Computed values

crystal	system	method	remark	result
hexafluorobutadiene adsorbed on Ge(100)-(2×1), with one OH and one H on each dimer, and every OH on the same side of the row	coverage 0.78 per nm², intact	RPBE-D3//r2SCAN+rVV10	not checked against measurements; at best metastable, as a reacted form is lower in r2SCAN+rVV10	electronic adsorption energy ΔE_ads, exothermic negative -0.31 eV
an O vacancy near the interface of Hf0.5Zr0.5O2/SiO2 on Si(001)	0.2 Å into the Si from interface 4, the lower (001) face of Si against SiO2, at a site bonded to 2 Si	HSE06	one site in one model; one charge is only metastable; this method missed its lab check	(0/-2) charge transition level above the Si VBM 1.97 eV; separation of the Si conduction-band bottom from the 0/-2 charge-state transition level, E_CBM − ε -0.84 eV; E_t − E_v (0/-2), a-Hf0.5Zr0.5O2 5.25 eV; thermodynamic transition level (0/-2), energy below the conduction band minimum of amorphous Hf0.5Zr0.5O2 0.05 eV; E_t − E_v (0/-2), a-SiO2 5.74 eV; thermodynamic transition level (0/-2), energy below the conduction band minimum of amorphous SiO2 1.73 eV
elementary step SiH3N(CH3)2* → SiH2N(CH3)2* + H* on NiSi(111) (Ni/Si termination, PF3 precoverage 2.6 nm⁻²)	1.16 nm² cell	r2SCAN+rVV10//rev-vdW-DF2	the same calculation in rev-vdW-DF2 missed its lab check on clean surfaces' barriers; the saddle has no imaginary mode on a rigid slab; the layer rearranges into a higher form than its reference, and a lower one may exist	transition-state energy relative to the gas-phase reactant -1.04 eV
volume diffusion of rhenium in iridium	-	PBEsol	the same calculation in r2SCAN missed its lab check; not relaxed in its magnetic state	Re_Ir–V_Ir pair migration barrier 3.60 eV